Calculations on WPtRu (P4/nmm) with PBEsol+DMFT yield a largest lasting moment of a d shell in the paramagnet of 0.147 μB, a largest instantaneous moment of a d shell of 1.588 μB and a mass enhancement of the quasiparticles of 1.125.
With PBEsol+DMFT, we obtain for VPd2Au (P4/mmm) (on the lattice of VPd2Cu) a largest lasting moment of a d shell in the paramagnet of 0.607 μB, a largest instantaneous moment of a d shell of 2.023 μB and a mass enhancement of the quasiparticles of 1.408.
With PBEsol+DMFT, we obtain for O6PdPt2Sr (Cmmm, No. 65) (+4.5% biaxial strain in the (100) plane, other dimensions held) a largest lasting moment of a d shell in the paramagnet of 0.016 μB and a largest instantaneous moment of a d shell of 0.857 μB.
Calculations on IrRuY (Imma, No. 74) (+3% biaxial strain in the (001) plane) with PBEsol+DMFT yield a largest lasting moment of a d shell in the paramagnet of 0.250 μB, a largest instantaneous moment of a d shell of 1.583 μB and a mass enhancement of the quasiparticles of 1.175.
With PBEsol+DMFT, we obtain for NiGe (P6/mmm) a largest lasting moment of a d shell in the paramagnet of 0.056 μB, a largest instantaneous moment of a d shell of 0.983 μB and a mass enhancement of the quasiparticles of 1.176.
With PBEsol+DMFT, we obtain for AlCo3 (Fm-3m, No. 225) a largest lasting moment of a d shell in the paramagnet of 1.591 μB, a largest instantaneous moment of a d shell of 1.868 μB and a mass enhancement of the quasiparticles of 5.217.
With PBEsol+DMFT, we obtain for MnGa (P213) a largest lasting moment of a d shell in the paramagnet of 2.915 μB and a largest instantaneous moment of a d shell of 3.229 μB.
Calculations on Zr3CuPd2Al3 (P-62m) with PBEsol+DMFT yield a largest lasting moment of a d shell in the paramagnet of 0.021 μB, a largest instantaneous moment of a d shell of 0.828 μB and a mass enhancement of the quasiparticles of 1.006.